First-principles data

delafossite AgTaN$_2$ (R$\bar{3}$m, no. 166); PET-OMat-S (machine-learned potential); C$_{44}$ 10.73 GPa; VRH Poisson's ratio 0.366
rock-salt caesium iodide, -1.5% biaxial strain in the (001) plane; LAK; strain energy 3.155 meV/atom; half-trace of the in-plane stress tensor (compression negative) -0.561 GPa